Calculated properties

1. V₂CuSi (P4/mmm), on the lattice of V2CuAl: DFT (r2SCAN) mean nearest-neighbour distance 2.508 Å, ⟨d⟩ from the Si site to its 12 NNs 2.658 Å
2. ZnVF6 (P312), on the lattice of ZnNbF6: DFT (r2SCAN) mean nearest-neighbour distance 1.889 Å, ⟨d⟩ from the V site to its 6 NNs 1.863 Å
3. NbMo2Se2Te4 (P3m1), -4.5% biaxial strain in the (0001) plane, other dimensions held: r²SCAN+rVV10 mean nearest-neighbour distance 2.652 Å, minimum distance from Se to its nearest neighbors 2.573 Å, distance from Se to its farthest first-shell neighbor 2.575 Å
4. BaCuInSi2 (I-4m2), on the lattice of BaCuAlSi2: DFT (r2SCAN) mean nearest-neighbour distance 2.652 Å, ⟨d⟩ from the In site to its 4 NNs 2.597 Å